Simulation summary

monoclinic Cu$_2$BiO$_4$ in No. 15, bismuth-site lead (PbBi), 1-in-4 replacement
functional: DFT-r2SCAN
remark: doubtful: two programs disagree under PBEsol
net spin magnetization integrated over the cell: 2.398 μ_B